{"compound": "Li2HgSiSe4", "space_group": "I-42m", "system": "face: (0 0 1)", "method": "r²SCAN+rVV10, with faces that a learned potential relaxed and DFT didn't", "energy of formation of a 5 nm nanocrystal based on surface slabs optimised with an ML potential instead of DFT [eV per atom]": -0.732}
{"compound": "La2Mn6Rh7TiO24", "space_group": "P1", "method": "HSE06", "calculated band gap [eV]": 1.27}
{"compound": "ordered K0.5Li0.5Te", "space_group": "C2", "method": "HSE06", "calculated band gap [eV]": 1.14}
{"compound": "Ag2MgSiSe3S(110) surface", "space_group": "Pc", "method": "r2SCAN", "surface energy per unit area [J m⁻²]": 0.29}
{"compound": "defect chalcopyrite zinc thiogallate", "measured": "density 3.8 g/cm³ (defect chalcopyrite, structure assignment uncertain)", "method": "r2SCAN", "mass density [g/cc]": 3.77, "E_compound − E_competing phases [meV/atom]": -30, "cohesive energy [eV per atom]": 3.58}
{"compound": "YCu2O4", "space_group": "C2/c", "method": "r2SCAN", "total magnetic moment per atom [Bohr magnetons per atom]": 0.00}
{"compound": "OsPdSb6", "space_group": "C2/m", "method": "r2SCAN", "V/N [A^3/atom]": 25.8}
{"compound": "NaSr2AlP3", "space_group": "C2/m", "system": "(20-1) surface", "method": "r²SCAN+rVV10", "surface energy per unit area [J m⁻²]": 0.83}
{"compound": "GaAl3As4", "space_group": "I-42m", "system": "(102) surface", "method": "RPBE", "H adsorption energy (RPBE) [eV]": 0.78}
{"compound": "HT-clinoenstatite magnesium metasilicate", "method": "r2SCAN", "donor level depth E_C − E_D (hydrogenic model) [meV]": 199.9, "orbit radius of a donor electron in the hydrogenic model [Å]": 5.8, "static permittivity ε_s in the screened Coulomb potential of a point charge": 6.4}
{"compound": "Nb2WB2", "space_group": "P4/mbm", "system": "(221) surface", "method": "r2SCAN", "surface energy per unit area [J m⁻²]": 3.56}
{"compound": "gamma-BaAlF5", "space_group": "P21", "method": "HSE06", "calculated band gap [eV]": 9.79}
{"compound": "RuTa11N12", "space_group": "R32", "method": "r2SCAN", "V/N [A^3/atom]": 10.8}
{"compound": "BiTiO3Cl", "space_group": "C2/m", "method": "HSE06 (on a learned potential's structures, which DFT didn't relax again where its forces were small, with any size correction from that potential's own relaxations, and in HSE06's lattice)", "remark": "here with no correction for the supercell's size", "HSE06-calculated migration energy E_m of Cu_i along the easiest route [eV]": 0.257}
{"compound": "Y5Nb2O12", "space_group": "C2/m", "method": "r2SCAN", "V/N [A^3/atom]": 13.4}
{"compound": "MgZnSn2As4", "space_group": "I-4", "system": "Ir_Sn center", "method": "the study of a defect (r²SCAN+rVV10, against HSE06's band edges)", "E_form (mid-gap Fermi level, growth conditions favoring the defect) [eV]": 2.95}
{"compound": "La4Ti5Si4O22", "space_group": "C2/m", "method": "r²SCAN+U", "remark": "the magnetic order is undecided", "total magnetic moment per atom [Bohr magnetons per atom]": 0.06}
{"compound": "KSbO2", "space_group": "C2/c", "method": "HSE06 with spin-orbit coupling", "calculated band gap [eV]": 2.90}
{"compound": "CaZnO2", "space_group": "Pnma", "method": "HSE06", "calculated E_g^dir [eV]": 3.77}
{"compound": "Ti6PdGaN2", "space_group": "Fm-3m", "method": "r2SCAN", "V/N [A^3/atom]": 13.7}
{"compound": "Ba2Ni2Ga", "space_group": "R-3m", "method": "r²SCAN+rVV10, for its lowest face", "specific surface energy [J m⁻²]": 0.34, "work function [eV]": 2.78}
{"compound": "Eu2OsH5", "space_group": "I4mm", "method": "r2SCAN", "maximum local magnetic moment [μB]": 6.63, "saturation magnetization [T]": 0.00, "spin polarization ratio at the Fermi energy (absolute value) [%]": 0.00, "magnetic energy difference ΔE = E_other − E_FM (lowest-energy other order) [meV per magnetic atom]": -12}
{"compound": "HfTa5C5", "space_group": "C2/m", "method": "r2SCAN", "formation energy from the elements [eV per atom]": -0.76}
{"compound": "α-Ga2O3", "space_group": "R-3c", "measured": "density 6.46 g/cm³ (α); Ga2O3 (β, monoclinic, C2/m): cohesive energy 4.9031 eV per atom (0 K)", "method": "r2SCAN", "mass density [g/cc]": 6.46, "E_compound − E_competing phases [meV/atom]": 18, "cohesive energy [eV per atom]": 4.91}
{"compound": "TiTaN", "space_group": "P2/m", "method": "r2SCAN", "modulus of rigidity (G) [GPa]": 149, "Young modulus [GPa]": 374}
{"compound": "ordered Ga0.5Al0.5Sb", "space_group": "R3m", "method": "r2SCAN", "bulk modulus K [GPa]": 54}
{"compound": "CoMnN2", "space_group": "R3m", "method": "r2SCAN", "modulus of rigidity (G) [GPa]": 60, "Young modulus [GPa]": 159}
{"compound": "In2V2O7", "space_group": "C2/m", "method": "r²SCANh", "formation energy from the elements [eV per atom]": -2.29}
{"compound": "La3AlC3(210) surface", "space_group": "Pmma", "method": "r²SCAN+D4", "work function [eV]": 2.38}
{"compound": "KCaFe4P4", "space_group": "P4/mmm", "method": "PBEsol", "bulk modulus K [GPa]": 76}
{"compound": "Y3ScO6(21-34) surface", "space_group": "R-3", "method": "band alignment (HSE06, as a correction to r²SCAN)", "remark": "about 0.3 eV less on a face of like energy", "hole barrier height Φ_h from InP (HSE06) [eV]": 0.66, "HSE06 barrier min(Φ_e, Φ_h) for injection from InP at the most stable surface [eV]": 0.66}
{"compound": "Y4Zr3O12", "space_group": "P-1", "method": "DD-r²SCANH with spin-orbit coupling", "minimum direct energy gap less the fundamental gap with the dielectric-dependent hybrid DD-r²SCANH [eV]": 0.14}